Q: What does r2SCAN+rVV10//rev-vdW-DF2 give for CH$_{3}$OH(ads) on CO-precovered Rh(211) with a CO areal density of 9.4 × 10^14 cm⁻² (simulation cell of 1.07 nm² in the surface plane) (remark: the same calculation in rev-vdW-DF2 missed its lab check on clean surfaces; the slab's lower magnetic state isn't used)?
A: The ΔE$_{ads}$ (negative for stable adsorption) is -0.97 eV and the weakening of adsorption relative to the clean surface (positive if weaker) is 0.01 eV.

Q: What does HSE06 on r2SCAN geometries give for a metal with a share of the trapped electrons at interstitial H (charge -1; with two electrons trapped on metals) in low-density amorphous structure of InGaZnO$_{4}$ at 5.24 grams per cubic centimetre (remark: such values missed their lab check; a learned potential made the glass; most sites include a lasting rearrangement of the glass; most sites are probably less stable than at charge +1)?
A: The ⁷¹Ga nuclear quadrupole coupling constant C_Q (mean absolute value, 11 sites with Ga in that position) is 23.3 MHz, the ⁷¹Ga nuclear quadrupole coupling constant C_Q (smallest absolute value, 11 sites with Ga in that position) is 12.5 MHz, the absolute ⁷¹Ga C_Q (highest of 11 sites where that metal is Ga) is 36.4 MHz and the 1σ width of the distribution of ⁷¹Ga quadrupolar coupling magnitudes C_Q over 11 sites where that atom is gallium is 8.5 MHz.

Q: What does r2SCAN+rVV10 give for a C atom (in CH3; bonded to 3 H, and to Si of the surface) of reacted AlMe3 (split into C2H6AlCl (with Cl from the slab, on Cl) and CH3 (on Si)) on Cl:Si$_{0.5}$Ge$_{0.5}$(100)-(2×1) with both atoms of every dimer singly Cl-terminated (areal coverage of 0.82 per square nanometer) (remark: one random arrangement of the alloy; other products may be lower)?
A: The C–H bond length is 1.09 angstrom, the C(adsorbate)-Si(surface) bond distance is 1.86 angstrom and the height above the topmost non-hydrogen atom of the adsorbate-free surface is -0.2 angstrom.

Q: What does r2SCAN+rVV10 give for the band of the antisymmetric C-H stretch of CH3 bonded to N (the higher in wavenumber of 2 such; 5 modes per cell) at the reacting site before the step O-Mo(NMe2)3* → O-MoH(NMe2)2* + MeN=CH2 (earlier: Mo(NMe2)4 binds at O-H and loses NMe2 as HNMe2) on hydroxylated (101) face of α-cristobalite SiO$_{2}$ with 4.9 OH nm⁻² present as single silanols (lateral cell size 1.6 nm²) (remark: such values missed their lab check in r2SCAN+rVV10)?
A: The intensity-weighted ⟨ν̃_harm⟩ is 3102 cm-1, the anharmonic frequency (Morse estimate) is 2971 cm-1 and the harmonic freq. (deuterated, H → D) is 2296 cm-1.

Q: What does r²SCAN give for the silicon-hydrogen pair (Si$_{Zn}$–H$_{i}$) in B4 ZnO (net spin moment: 1 μB for charge +2, 0 μB for charge +1) (remark: one charge is never the lowest (negative U); the pair isn't bound at some charges; from an extrapolated curve; such values missed their lab check)?
A: The E$_{rel}$ (q = +2, from the q = +1 geometry) is 1.04 eV and the Huang–Rhys factor on the q = +2 potential energy surface, starting from the q = +1 structure is 27.

Task: estimate the RPBE//rev-vdW-DF2 result for SiH$_{3}$CH$_{3}$* scission to SiH$_{2}$CH$_{3}$* + H* over Ni-terminated δ-phase Ni$_{2}$Si (100) (lattice axes b < a < c) carrying 2.9 preadsorbed PF$_{3}$ per nm² (simulation cell of 1.05 nm² in the surface plane) (remark: it may split as it lands; the layer rearranges into a higher form than its reference, and a lower one may exist).
Answer: forward activation barrier from the adsorbed reactant 0.47 eV

Task: estimate the ωB97X-D3(BJ) result for gaseous PtMe3(NH2) (name: amidotrimethylplatinum).
Answer: Hirshfeld partial charge on platinum 0.50 e, least positive Hirshfeld group charge among the methyl ligands -0.12 e, maximum Hirshfeld charge on a single methyl ligand 0.00 e and net Hirshfeld charge on the amido (NH2) group -0.25 e

Q: What does optB88-vdW//rev-vdW-DF2 give for the reaction (CH3)3CNH2* → CH3C(CH2)(CH3)NH2* + H* on Ru(0001) precovered with 2.0 CH2CHCHCH2 per nm² (1.02 nm² cell) (remark: the same calculation in rev-vdW-DF2 missed its lab check on clean surfaces' barriers)?
A: The forward activation barrier from the adsorbed reactant is 0.93 eV and the transition-state destabilization relative to the clean surface, both energies referenced to the gas (positive = less stable) is 0.50 eV.

Q: What does RPBE on r2SCAN+rVV10 geometries give for single Sr atom on freestanding pristine monolayer GaSe (remark: the same calculation in r2SCAN+rVV10 missed its lab check)?
A: The E$_{b}$ at the lowest-energy site, relative to the free atom (positive = bound) is 0.95 eV and the ΔE$_{TS}$ for atom permeation, referenced to the gas-phase atom is 1.45 eV.

Task: estimate the B2GP-PLYP-D3(BJ)//ωB97X-D3(BJ) result for the gas-phase dissociative electron attachment e⁻ + MgCpPh → MgPh + Cp⁻ (remark: not checked against measurements).
Answer: thermochemical threshold E$_{th}$(0 K) 1.78 eV

Task: estimate the LDA result for Ta/Li co-substituted rutile TiO$_{2}$ (3 Ta and 1 Li per 16 f.u., each replacing one Ti) (minimum-energy arrangement among those tried, cell and ions relaxed to zero stress, Cm, a ≤ b along the undistorted rutile axes, single-domain state, fixed cell, 0 K) (remark: the same calculation in r2SCAN+rVV10 missed its lab check; the rutile cell can't hold a distortion that may lower it; functionals disagree on how polar it is; the cell is polar, so this may be a frozen ferroelectric's response; undoped rutile TiO2 comes out much too soft).
Answer: large-signal permittivity along b over ±1 MV/cm 129, induced polarization along b at 1 MV/cm (stiffer sense) 11.26 μC/cm², W$_{st}$ (1 MV/cm, E ∥ b, stiffer sense) 5.25 J/cm³, induced polarisation along the b axis at 1 MV/cm (softer polarity) 11.47 μC/cm² and energy stored per unit volume in a 1 MV/cm field along the softer of the ±b directions 5.36 J/cm³

Task: estimate the r²SCAN result for Be on Ta's site in TaN [P-6m2] (remark: not checked against measurements).
Answer: dissolution energy of Be with elemental bulk Be and Ta as reference states 3.69 eV

Q: What does RPBE//rev-vdW-DF2 give for the reaction 2 Pt(s) + SiH4(g) → Pt2Si(s) + 2 H2(g) (remark: not checked against measurements)?
A: The ΔE$_{elec}$ of reaction is -2.13 eV, the ΔG$_{rxn}$ (200 °C, each gas at 1 bar) is -2.63 eV, the ΔG$_{rxn}$ (300 °C, each gas at 1 bar) is -2.72 eV and the ΔG$_{rxn}$ (400 °C, each gas at 1 bar) is -2.82 eV.

Q: What does transition-state theory on rev-vdW-DF2//r2SCAN+rVV10 give for the ligand transfer Cl* + Zn(C2H5)2 → C2H5* + ZnCl(C2H5), which hands C2H5 to a top Cu atom (originally bonded to 3 Cl) on CuCl (110) surface (lateral cell area of 1.60 nm²) (remark: r2SCAN+rVV10 missed its lab check on barriers; the products lie above the transition state; the saddle may be that of another motion; the whole slab distorted, so it may not be the real surface)?
A: The log10 of the first-order rate constant in s⁻¹ for reaction of the adsorbed reactant at 150 °C is 6.3, the log10 of the first-order rate constant in s⁻¹ for reaction of the adsorbed reactant at 250 °C is 7.5 and the log10 of the first-order rate constant in s⁻¹ for reaction of the adsorbed reactant at 350 °C is 8.4.

Task: estimate the r²SCAN result for diffusion of the interstitial N along the coincidence interface of Si-terminated NiSi2(111) with Ta-terminated WC-type TaN(0001) (7:12 surface unit cells, twist angle 10.9°, in-plane strain in TaN of -1% and -1%) (remark: this method missed its lab check; an idealized interface).
Answer: segregation energy of the defect from the NiSi$_{2}$ lattice interior (negative = trapped at the boundary) -2.32 eV

Task: estimate the r2SCAN molecular dynamics result for one impact of a neutral 25 eV Ar atom on amorphous Al$_{2}$O$_{3}$ with no surface termination (normal-incidence trajectory aimed 0.1 Å off the highest atom (O), 0.10 Å from O at the top and 1.49 Å from Al at depth 0.5 Å below the top, slab at 0 K, depths from the highest host atom, positive downward) (remark: the total energy wasn't well conserved; one trajectory, not a mean; a learned potential made the glass).
Answer: potential energy gained by the system at time 62.6 fs 11.41 eV, potential energy gained by the system at time 103.8 fs 13.98 eV, potential energy gained by the system at time 146.3 fs 11.97 eV, potential energy gained by the system at time 186.8 fs 11.75 eV, potential energy gained by the system at time 261.4 fs 9.37 eV and potential energy gained by the system at time 297.4 fs 8.83 eV